First-principles data

YAg₂In (Fm3̄m, cubic), (110) surface plane, thickness t = 4.9 Å by LDA -> density of states N(E) averaged over approximately EF ± 0.2 eV 0.522 states/eV per atom